CH₄ on the bare titanium (0001) surface, associative (non-dissociative) adsorption at 0.84 nm⁻² by rev-vdW-DF2 (remark: the same calculation in r2SCAN+rVV10 missed its lab check; the program warned about an electronic state) → binding energy to the surface (negative if bound) -0.20 eV
H-saturated Si(100)-2×1 (two H per dimer, one on each Si), band of the antisymmetric C-H stretch of CH2 bonded to C and Si (mixed with the antisymmetric C-H stretch of CH2 bonded to two C; one mode per cell) at the reacting site after the step Si-H* + Si(nPr)Cl3 → Si-Si(nPr)Cl2* + HCl, computational cell 1.2 nm² in area by r2SCAN+rVV10 (remark: the product may have lower forms) → ⟨d⟩ of the stretching bonds 1.099 Å, Cartesian interatomic force constant along the bond 28.9 eV/Å², share of the assigned vibration in the band 50 %
amorphous SiO₂ film surface with an areal OH density of 4.1/nm², reaction Mo(CO)6 → Mo(CO)5* + CO at a full inhibitor layer of 1,3-dimethylimidazol-2-ylidene (bound by IMe + H* → C5H9N2*; 0.7 per nm²), 1.45 nm² surface unit cell, gas-phase pressure of 10 Pa by transition-state theory on rev-vdW-DF2//r2SCAN+rVV10 (remark: not checked against measurements; an unconfirmed saddle; one patch of a glass that a learned potential made; the slab has a lower form; with estimated vibrations) → Arrhenius activation energy at 250 °C, relative to the adsorbed state 1.07 eV, log10 of the first-order rate constant for reaction of the adsorbed species, in s⁻¹, at 250 °C 2.1, log10 of the rate constant of the reverse reaction in s⁻¹ at 250 °C 5.2, log10 of the reaction probability at 250 °C -10.4
zinc blende aluminum phosphide, Ru substituting for Al, growth conditions chosen to minimise the dopant's formation energy, chemical potentials of -0.7 eV (Ru) and -0.81 eV (Al) referenced to the elements by r2SCAN with HSE06 band edges (remark: not checked against measurements) → defect formation energy at the valence band maximum (q = +1) 1.33 eV, defect formation energy at the valence band maximum (q = 0) 2.59 eV, defect formation energy at the valence band maximum (q = -1) 4.53 eV, defect formation energy at the valence band maximum (q = -2) 7.17 eV, formation energy with the Fermi level at midgap 2.47 eV
TaC in Fm-3m, Ti migration by the interstitial mechanism by optB86b-vdW on r2SCAN geometries (remark: not checked against measurements) → 3D migration barrier 0.64 eV, E_sol of Ti at the highest saddle point (μ_Ti = E_bulk) 9.41 eV
single Ir atom on a freestanding h-BN sheet, one layer thick, with one N atom removed by RPBE on r2SCAN+rVV10 geometries (remark: the same calculation in r2SCAN+rVV10 missed its lab check) → binding energy at the global-minimum site with respect to the free atom, positive if bound 7.93 eV, saddle-point energy for passing through, measured from the free-atom limit -3.69 eV, energy of the lowest-energy site referenced to the adatom on the pristine sheet -7.70 eV, energy relative to an adatom on the pristine sheet at the transition state for passing through -3.46 eV
MoO(C₆H₆)(ads) on Mo(321) by rev-vdW-DF2 → adsorbate net charge from Bader charge analysis -1.91 e, adsorbate-induced work function change, one adsorbate per 1.11 nm² -0.48 eV, wavenumber of the stiffest harmonic adsorbate mode 3070 1/cm
aqueous Si–Si hydrolysis of the silicon model cluster SiH(OH)₂–SiH₃, pure water, 3 explicit water molecules added, direct reaction, no adduct formed by LC-ωPBE-D3(BJ)/SMD//B3LYP-D4 (remark: this method missed its lab check) → Gibbs free energy of association of the separated reactants into the reactant complex at 25 °C 9.5 kJ mol⁻¹, G_rel of TS1 (Si-O formation, Si-Si scission, H transfer, T = 25 °C, isolated reactants as zero) 110.1 kJ mol⁻¹, relative Gibbs energy ΔG of the intermediate (bond cleaved, incoming group bound to the central atom, 25 °C, separated reactants as zero) 86.3 kJ mol⁻¹, relative Gibbs energy of the post-reaction complex (25 °C, separated reactants as zero) -91.9 kJ mol⁻¹
gas-phase dissociation CH2tBu → Me2C=CH2 + CH3, parent molecule: neopentyl radical by B2GP-PLYP-D3(BJ)//ωB97X-D3(BJ) (remark: not checked against measurements) → bond cleavage energy at 0 K 0.78 eV
wurtzite gallium nitride in P6₃mc, Mn substituting for Ga, charge +2, spin 1, about C3v symmetry, nucleus: Ga with 4 N at 1.94 to 1.97 Å, 6.08 Å from the atom with the most spin, mean of 6 alike by r2SCAN on HSE06 geometries (remark: the isotropic part lacks core polarization; in a test radical the isotropic part was over 25% off the all-electron value) → A_iso(⁶⁹Ga) 1.41 MHz, b(⁶⁹Ga) (axial hf term, A∥ = a + 2b) 0.08 MHz
H–acac bond cleavage in adsorbed Hacac to give acac* and H* on the (0001) face of Ru, Hacac: acetylacetone (enol), acac: acetylacetonate by RPBE//rev-vdW-DF2 (remark: not checked against measurements) → energy of reaction with all species adsorbed separately -0.48 eV
gas-phase reaction [BHMe2]2 → 2 BHMe2 by r2SCAN-D4//PBE0-D3(BJ) (remark: not checked against measurements) → enthalpy of dissociation at 298 K 107.0 kJ mol⁻¹
the gas-phase dissociative electron attachment e⁻ + Sn(allyl)Me3 → SnMe3⁻ + allyl by r2SCAN-D4//ωB97X-D3(BJ) (remark: not checked against measurements) → thermochemical onset at 0 K 0.50 eV
gas-phase reaction Ta(NMe2) → Ta + NMe2 by ωB97M(2)//PBE0-D3(BJ) (remark: not checked against measurements; spin-orbit coupling is treated only roughly) → DH_298 (bond dissociation enthalpy) 313.9 kJ mol⁻¹
AlMe2Cl adsorbed on the bare W(110) surface, coverage 0.88 per nm², reacted: split into AlC2H6 (on W) and Cl (on W), 1 Al-Cl bond opened by r2SCAN+rVV10 (remark: this method missed its lab check; counts from the monomer, though the vapour can be largely dimers; other products may be lower) → reactive chemisorption energy, gas-phase reference (negative = exothermic) -2.80 eV
amorphous In-Ga-Zn-O (In:Ga:Zn = 1:1:4), Zn atom (bonded to 4 O at 1.88 to 2.04 Å), defect-free, melt-quenched sample 2 by HSE06 on r2SCAN geometries (remark: such values missed their lab check; a learned potential made the glass) → nuclear quadrupole coupling constant C_Q of ⁶⁷Zn 32.5 MHz
IGZO in P2/m, complex of Sn substituting for Ga and a vacant O site, cation-ordered structure, O site coordinated by 1 Ga + 3 In, average distance 2.15 Å, total magnetic moment 0 μB for q = +3 and 1 μB for q = +2, metastable configuration for q = +2 by HISS (remark: one charge is never the lowest (negative U); the pair isn't bound at some charges) → mass-weighted displacement ΔQ between charge states +3 and +2 7.33 amu^½ Å, max. atomic displacement, +3/+2 0.57 Å
one Ar atom on free-standing graphene with a six-atom hole (one ring), at the penetration transition state by r2SCAN+rVV10 (remark: within the noise) → frozen-sheet imaginary wave number ν̃‡ along the reaction coordinate 31 1/cm
bare CoSi2(111), ending in a Si-Co-Si trilayer, C atom (bonded to N and 3 C; C-N 1.49 Å, C-C 1.53 Å) of intact adsorbed SiH2(NHtBu)2, coverage 0.91 per nm² by r2SCAN ΔSCF on r2SCAN+rVV10 geometries (remark: not checked against measurements; at best metastable, as a reacted form is lower) → initial-state part of the C 1s shift (relative to C bonded to N and 3 C in gaseous SiH2(NHtBu)2, after adding the adsorbate-free surface's work function) 1.44 eV
V_O in a-In-Ga-Zn-O (In:Ga:Zn = 2:1:1), sample-averaged, E_F = CBM, ½O₂ reference by DD-PBE0 (remark: a learned potential made the glass; not checked against measurements) → formation energy of the most stable site plus percolation barrier for migration, charge +2 3.87 eV
transformation of NH₂OH plus SiH₂(GeH₃)₂ into SiH₂(GeH₃)(ONH₂) plus GeH₄ under aqueous conditions, undissociated solutes at 1 mol L⁻¹ in pure water, no explicit solvent molecules by DLPNO-CCSD(T)/CBS//B3LYP-D4 plus ωB97M-V/SMD solvation (remark: checked against only a few measurements) → Gibbs free energy of reaction at 25 °C -47.1 kJ mol⁻¹
Se_In in free-standing monolayer InSe by r2SCAN+rVV10 (remark: such values missed their lab check) → double donor level (2+/+) above E_v -0.55 eV, double donor level (2+/+) below E_c 2.62 eV, vacuum-referenced (+2/+1) charge transition level -6.82 eV, donor level (+/0) above E_v 0.31 eV, donor ionization energy (+/0) 1.76 eV, vacuum-referenced (+1/0) charge transition level -5.96 eV
the gas-phase dissociative electron attachment e⁻ + ZrCl4(OH2) → ZrCl3(OH2) + Cl⁻ by B2GP-PLYP-D3(BJ)//ωB97X-D3(BJ) (remark: not checked against measurements) → thermochemical onset at 0 K 1.30 eV
O vacancy near the amorphous Al₂O₃/amorphous InGa₃Zn₂O₈ interface, 1.9 Å into the amorphous Al2O3 from interface 2, total charge +2, reaction: H in the O vacancy + H on a nearby anion → the vacancy + H2 by r2SCAN (remark: one path at one site in one model; not checked against measurements) → E_TS − E_IS 1.04 eV, activation energy for the reverse reaction, E_a,r 0.58 eV, reaction energy 0.45 eV